{"formula": "adsorbed RuCl₂(CO)₂ on Ru(0001) with preadsorbed N at 5.9 atoms/nm²", "case": "in-plane cell area 1.02 nm²", "xc": "optB88-vdW//rev-vdW-DF2", "remark": "the same calculation in rev-vdW-DF2 missed its lab check on clean surfaces", "ΔE_form, energy zero set by solid Ru and CH₄, H₂O, HCl and H₂ gases [eV]": 1.09, "ΔΔE_ads vs. clean surface (positive = weaker binding) [eV]": 1.52}